VNiRuRh intermetallic (#47) / r2SCAN / N(EF) 0.65 per eV per atom
Sc4Ru2CuIn (R-3m) / r2SCAN / N(EF) 0.53 per eV per atom